First-principles data

## ZrTiPd [P4/nmm, tetragonal]
DFT-r2SCAN results
elastic shear modulus: 46 GPa
modulus of elasticity: 124 GPa

## AgZn$_{2}$GaS$_{4}$ [I$\bar{4}$2m, tetragonal]
DFT-r2SCAN results
elastic shear modulus: 28 GPa
modulus of elasticity: 75 GPa

## Pb$_{3}$ZrTi$_{2}$O$_{9}$ [Pmm2, orthorhombic]
r2SCAN+U results
elastic shear modulus: 45 GPa
modulus of elasticity: 116 GPa

## ZnIn$_{2}$GeN$_{4}$ [Pmn2$_{1}$, orthorhombic]
r2SCAN+rVV10 results
elastic shear modulus: 72 GPa
modulus of elasticity: 188 GPa

## Sc$_{5}$Co$_{2}$In$_{4}$ [Pbam, orthorhombic]
DFT-r2SCAN results
elastic shear modulus: 52 GPa
modulus of elasticity: 130 GPa

## Ba$_{3}$Bi$_{2}$Te$_{2}$S$_{4}$ [R$\bar{3}$m, rhombohedral]
r2SCAN+rVV10 results
elastic shear modulus: 21 GPa
modulus of elasticity: 52 GPa

## La2(CN2)3 [C2/m]
r2SCAN+rVV10 results
elastic shear modulus: 29 GPa
modulus of elasticity: 80 GPa

## CoGa$_{2}$Al [Cmcm, orthorhombic]
DFT-r2SCAN results
elastic shear modulus: 60 GPa
modulus of elasticity: 153 GPa

## TlIn$_{2}$I$_{3}$ [P2$_{1}$/m, monoclinic]
r2SCAN+rVV10 results
elastic shear modulus: 10 GPa
modulus of elasticity: 25 GPa

## NaDySe$_{2}$ [R$\bar{3}$m, rhombohedral]
r2SCAN+rVV10 results
elastic shear modulus: 30 GPa
modulus of elasticity: 74 GPa

## Sn4As3 [R-3m]
DFT-r2SCAN results
elastic shear modulus: 34 GPa
modulus of elasticity: 84 GPa

## CaRhAu [Imma, orthorhombic]
DFT-r2SCAN results
elastic shear modulus: 46 GPa
modulus of elasticity: 122 GPa

## ordered In$_{0.5}$Al$_{0.5}$N [I$\bar{4}$2d, tetragonal]
r2SCAN+rVV10 results
elastic shear modulus: 88 GPa
modulus of elasticity: 227 GPa

## CsRe$_{6}$Se$_{8}$I$_{3}$ [P2$_{1}$/c, monoclinic]
r2SCAN+rVV10 results
elastic shear modulus: 10 GPa
modulus of elasticity: 26 GPa

## Ti$_{3}$Nb$_{2}$Ge$_{3}$ [P6$_{3}$/mcm, hexagonal]
r2SCAN+rVV10 results
elastic shear modulus: 68 GPa
modulus of elasticity: 178 GPa

## Ho$_{6}$P$_{5}$ [C2/m, monoclinic]
r2SCAN+rVV10 results
elastic shear modulus: 59 GPa
modulus of elasticity: 143 GPa